Na2TlAs(010) surface in P21/m, t_film = 4.5 Å by HSE -> mean nearest-neighbor separation 2.809 Å, slab thickness between the outermost nuclei 3.068 Å, shortest interatomic contact 2.788 Å
KTlO2 in R-3m, (11-20) surface, 3.4 Å film by HSE -> mean nearest-neighbor separation 2.186 Å, slab thickness between the outermost nuclei 2.193 Å, shortest interatomic contact 2.036 Å